First-principles data

r2SCAN molecular dynamics run on initially bare Si(100), with buckled dimers (p(2×2)), then modified (added Cl: 1.7 per nm²), recoil ejection of SiCl from the surface, kick along the outward normal to the group SiCl as a whole, which has 3 Si-Si bonds to the surface and whose Si lies 1.93 Å below the highest atom, 1.18 nm² cell at 0 K, one trajectory after a recoil of 9.227 eV finished: force pulling the SiCl back (at 122.9 fs) = 0.54 eV/Å, force pulling the SiCl back (at 157.04 fs) = 0.22 eV/Å